Simulation summary

According to r²SCAN on r²SCAN+rVV10 geometries, a surface Ir atom (bonded to 9 Ir, and to P of the adsorbate; 0.1 Å above the adsorbate-free surface's top heavy atom; one of 3 alike) beside reacted PCl3 (split into ClP (on Ir) and 2 × Cl (on Ir)) on clean Ir(111) (adsorbed at a surface density of 0.98 × 10¹⁴ per cm²) (remark: other products may be lower) has an atoms-in-molecules (AIM) charge on Ir in the ground state of -0.12 e, a net Bader charge of the core-ionized iridium atom, core-hole charge included of -0.27 e and a spread of the Ir 4f7/2 initial-state shifts across like atoms (highest minus lowest) of 0.13 eV.